formula & case & functional & remark & result \\
\hline
amorphous Ga-Zn oxide (Ga:Zn = 1:5) & O atom (bonded to 1 Ga and 2 Zn; 2.92 Å from the defect) at interstitial H (charge -1; as H on metal; nearest metals Zn at 1.6 Å, Zn at 1.7 Å, Ga at 3.3 Å, Zn at 3.4 Å and Zn at 3.5 Å) & LAK on r²SCAN geometries & such values missed their lab check; a learned potential made the glass; usually not the lowest form at this charge; includes a lasting rearrangement of the glass & ¹⁷O quadrupolar coupling constant C_Q 6.14 MHz \\
non-crystalline In–Ga–Zn oxide with [In]:[Ga]:[Zn] = 3:1:1 & O atom (bonded to 3 In; 3.11 Å from the defect) at interstitial H (charge -1; as H on metal; nearest metals Zn at 1.6 Å, In at 2.3 Å, In at 2.6 Å, Zn at 3.7 Å and Ga at 3.7 Å) & LAK on r²SCAN geometries & such values missed their lab check; a learned potential made the glass; usually not the lowest form at this charge; includes a lasting rearrangement of the glass & ¹⁷O quadrupolar coupling constant C_Q 3.63 MHz \\
amorphous In2O3 & O atom (bonded to 4 In; 2.79 Å from the defect) at an O vacancy holding two H (charge +2; as one H on metal and a hydroxyl; the missing O was bonded to 4 In; nearest metals In at 2.0 Å, In at 2.3 Å, In at 2.4 Å, In at 2.9 Å and In at 4.0 Å) & HSE06 on r²SCAN geometries & such values missed their lab check; a learned potential made the glass & ¹⁷O quadrupolar coupling constant C_Q 5.39 MHz \\
amorphous InGaO_x (In/Ga = 1/2) & O atom (bonded to 2 In and 1 Ga; 3.14 Å from the defect) at an O vacancy (charge 0; the missing O was bonded to 2 In and 1 Ga; nearest metals Ga at 1.4 Å, In at 2.1 Å, In at 2.5 Å, Ga at 2.9 Å and Ga at 3.3 Å) & DFT-r2SCAN & such values missed their lab check; a learned potential made the glass & ¹⁷O quadrupolar coupling constant C_Q 4.28 MHz; quadrupolar asymmetry parameter ηQ 0.40 \\
amorphous form of Ga2O3 & O atom (bonded to 3 Ga; 3.63 Å from the defect) at an O vacancy holding two H (charge 0; as two H on metals; the missing O was bonded to 3 Ga; nearest metals Ga at 1.9 Å, Ga at 2.2 Å, Ga at 2.6 Å, Ga at 2.7 Å and Ga at 2.9 Å) & LAK on r²SCAN geometries & such values missed their lab check; a learned potential made the glass & ¹⁷O quadrupolar coupling constant C_Q 5.06 MHz \\
non-crystalline In–Ga–Zn oxide with [In]:[Ga]:[Zn] = 2:3:1 & O atom (bonded to 1 In and 2 Ga at 1.85 to 2.20 Å), sample 4, generated by quenching, no defect introduced & LAK on r²SCAN geometries & such values missed their lab check; a learned potential made the glass & ¹⁷O quadrupolar coupling constant C_Q -4.53 MHz \\
amorphous GaZnO_x (Ga/Zn = 2/1) & O atom (bonded to 2 Ga and 2 Zn; 2.92 Å from the defect) at an O vacancy holding one H (charge -1; as H on metal; the missing O was bonded to 3 Ga; nearest metals Ga at 1.7 Å, Ga at 1.8 Å, Ga at 2.2 Å, Zn at 2.9 Å and Ga at 3.1 Å) & HSE06 on r²SCAN geometries & such values missed their lab check; a learned potential made the glass; metals trap two of the electrons & ¹⁷O quadrupolar coupling constant C_Q 3.32 MHz \\
amorphous In-Ga oxide (In:Ga = 1:5) & O atom (bonded to 3 Ga at 1.84 to 2.15 Å), defect-free, quenched sample 8 & r²SCAN with semicore states & such values missed their lab check; a learned potential made the glass & ¹⁷O quadrupolar coupling constant C_Q 5.04 MHz \\